NaCa3MgFeSi4O14 in P1, #1 by r2SCAN+U, with HSE06's ε∞ → maximum longitudinal piezoelectric voltage coefficient 126.1 mV m/N, highest thin-film figure of merit for energy harvesting (e31,f²/ε) 5.0 GPa